Q: What does PBEsol give for a substitutional Al impurity at the Zn site (4-fold site) in ThZn4 intermetallic (I4/mmm) (1 in 20)?
A: The average DOS within approximately ±0.4 eV of the Fermi level is 0.532 states/eV per atom.

Task: estimate the rev-vdW-DF2 result for a neutral S vacancy (site 5 of 10) in Nb4MoS10 (R3m) (45-atom cell).
Answer: average DOS within approximately ±0.4 eV of the Fermi level 0.548 states/eV per atom

Q: What does PBEsol give for Rh substituting for Ir in Mo3Ir (Pm-3n) (1 in 8)?
A: The average DOS within approximately ±0.4 eV of the Fermi level is 1.082 states/eV per atom.

Q: What does PBEsol give for a substitutional Zr impurity at the Ti site in inverse spinel Co2TiO4 (Imma) (1 in 4) (remark: not the ground state; doubtful: the moment doesn't fit the electron count, so bands are partly filled on this k-mesh)?
A: The average DOS within approximately ±0.4 eV of the Fermi level is 0.691 states/eV per atom, the spin polarization near the Fermi level is -60.12 %, the net μ_spin per cell is 23.88 μB and the largest local magnetic moment (spin contribution) is 2.507 μB.

Task: estimate the PBEsol result for Fe7Co (Fmmm) (remark: doubtful).
Answer: average DOS within approximately ±0.4 eV of the Fermi level 1.435 states/eV per atom, spin polarization near the Fermi level 4.10 % and largest local magnetic moment (spin contribution) 1.232 μB

Task: estimate the PBEsol result for a substitutional Ni impurity at the Pt site (next to 12 Pt) in Pt7Sn intermetallic (Fm-3m) (1 in 28).
Answer: average DOS within approximately ±0.4 eV of the Fermi level 1.011 states/eV per atom, spin polarization near the Fermi level -5.80 % and largest local magnetic moment (spin contribution) 0.764 μB

Q: What does r2SCAN+SOC give for VTa4NbC6 (P-3m1)?
A: The average DOS within approximately ±0.4 eV of the Fermi level is 0.352 states/eV per atom.

Task: estimate the PBEsol result for a neutral vacancy on the Mg sublattice (next to 1 Al, 10 Mg and 1 Sn) in Mg14AlSn intermetallic (P312) (48-atom cell).
Answer: average DOS within approximately ±0.4 eV of the Fermi level 0.451 states/eV per atom

Q: What does optPBE-vdW give for a neutral Al antisite on the Ga site (site 1 of 2) in ZnGa3Al12 intermetallic (P4/mmm) (32-atom cell)?
A: The average DOS within approximately ±0.4 eV of the Fermi level is 0.410 states/eV per atom.

Task: estimate the MS-PBEl result for a neutral vacancy on the Y sublattice in Y2HfP3 (yttrium hafnium phosphide) (I4/mmm) (30-atom cell).
Answer: average DOS within approximately ±0.4 eV of the Fermi level 0.168 states/eV per atom

Experimentally, MnPd (CuAuI type, P4/mmm) has an ordered moment of 4.4 μB (for Mn, 298 K, neutron diffraction).
Task: estimate the EV93 result for CuAu-I-type MnPd.
Answer: average DOS within approximately ±0.4 eV of the Fermi level 0.412 states/eV per atom and largest local magnetic moment (spin contribution) 3.934 μB

Q: What does N12 give for NbIr2 intermetallic (I41/amd)?
A: The average DOS within approximately ±0.4 eV of the Fermi level is 0.634 states/eV per atom.

Q: What does mBEEF give for La8P4S3 (C2/m)?
A: The average DOS within approximately ±0.4 eV of the Fermi level is 0.549 states/eV per atom.

Q: What does r2SCAN give for a substitutional Li impurity at the Cu site (site 2 of 2) in Cu3SiTe4 (I-42m) (1 in 12)?
A: The average DOS within approximately ±0.4 eV of the Fermi level is 0.451 states/eV per atom.

Q: What does PBEsol give for a substitutional Se impurity at the S site in HgFeC4N4S4 (I-4) (1 in 8)?
A: The average DOS within approximately ±0.4 eV of the Fermi level is 0.197 states/eV per atom, the spin polarization near the Fermi level is -99.99 %, the net μ_spin per cell is 8 μB and the largest local magnetic moment (spin contribution) is 3.121 μB.

Q: What does PBEsol give for Ca4Ga8Sn3Ge (calcium gallium tin germanide) (I4/mmm)?
A: The average DOS within approximately ±0.4 eV of the Fermi level is 0.440 states/eV per atom and the mixing enthalpy with respect to P4/mmm CaGa2Sn and P4/mmm CaGa2Ge is 2.246 meV/atom.

Q: What does PBEsol give for Zr2InSn (P4/mmm)?
A: The average DOS within approximately ±0.4 eV of the Fermi level is 0.561 states/eV per atom.

Q: What does optB88-vdW give for Nb14VSn intermetallic (P4/mmm)?
A: The average DOS within approximately ±0.4 eV of the Fermi level is 1.177 states/eV per atom.

Task: estimate the optPBE-vdW result for a neutral vacancy on the Au sublattice (10-fold site) in Au2Al intermetallic (Cmc21) (36-atom cell).
Answer: average DOS within approximately ±0.4 eV of the Fermi level 0.302 states/eV per atom

Q: What does TM give for a substitutional Bi impurity at the Cu site in Cu2GeS3 (Imm2) (1 in 10)?
A: The average DOS within approximately ±0.4 eV of the Fermi level is 0.132 states/eV per atom.

Task: estimate the r2SCAN+D3(BJ) result for a neutral In antisite on the Sb site in Ti4InSbN2 (P-6m2) (32-atom cell).
Answer: average DOS within approximately ±0.4 eV of the Fermi level 0.590 states/eV per atom

Q: What does PBEsol give for TiAuCu2 (Fm-3m)?
A: The average DOS within approximately ±0.4 eV of the Fermi level is 0.612 states/eV per atom, the isotropic shear modulus μ (Hill approximation) is 49.87 GPa, the Hill-averaged Young's modulus is 136.4 GPa, the maximum zone-centre vibrational frequency of the computational cell is 247.6 1/cm and the ν_H is 0.368.

Q: What does LAK give for VMoCu10 (C2/m)?
A: The average DOS within approximately ±0.4 eV of the Fermi level is 0.499 states/eV per atom, the spin polarization near the Fermi level is -8.06 % and the largest local magnetic moment (spin contribution) is 2.099 μB.

Q: What does SG4 give for a substitutional In impurity at the Mg site in MgTi3C (magnesium titanium carbide) (Pm-3m) (1 in 8)?
A: The average DOS within approximately ±0.4 eV of the Fermi level is 0.645 states/eV per atom.

Task: estimate the HSE06 result for a neutral Pd vacancy in PdRh2Se4 (I41/amd) (28-atom cell).
Answer: average DOS within approximately ±0.4 eV of the Fermi level 0.405 states/eV per atom

Q: What does HSE06 give for Ca2Al3Se6 (C2/m)?
A: The average DOS within approximately ±0.4 eV of the Fermi level is 0.292 states/eV per atom and the maximum zone-centre vibrational frequency of the computational cell is 350.9 1/cm.

Task: estimate the PBEsol result for Ni2PtAgCu4 intermetallic (Pmm2).
Answer: average DOS within approximately ±0.4 eV of the Fermi level 0.829 states/eV per atom, isotropic shear modulus μ (Hill approximation) 65.41 GPa, Hill-averaged Young's modulus 175.8 GPa, maximum zone-centre vibrational frequency of the computational cell 263.8 1/cm, mixing enthalpy with respect to Pmm2 Ni3AgCu4 and Pmm2 Pt3AgCu4 -19.12 meV/atom and ν_H 0.344

Q: What does HSE06 give for a neutral vacancy on the Zr sublattice (next to 2 Sc and 9 Zr) in ScZr7 intermetallic (Immm) (24-atom cell)?
A: The average DOS within approximately ±0.4 eV of the Fermi level is 0.759 states/eV per atom.

Task: estimate the OFR2 result for a substitutional Ta impurity at the Sn site (site 4 of 4) in Sn4S6SeTe (P3m1) (1 in 16).
Answer: average DOS within approximately ±0.4 eV of the Fermi level 0.180 states/eV per atom

Task: estimate the HSE12s result for a neutral vacancy on the Ge sublattice in Sr2Ga2Ge (strontium gallium germanide) (C2/m) (30-atom cell).
Answer: average DOS within approximately ±0.4 eV of the Fermi level 0.396 states/eV per atom

Q: What does PBEsol give for Au3In4Bi3 intermetallic (P3m1)?
A: The average DOS within approximately ±0.4 eV of the Fermi level is 0.410 states/eV per atom.

Q: What does PBEsol give for a neutral vacancy on the Cr sublattice (site 1 of 2) in SrYCr2O8 (strontium yttrium chromium oxide) (I-4m2) (36-atom cell)?
A: The average DOS within approximately ±0.4 eV of the Fermi level is 0.166 states/eV per atom.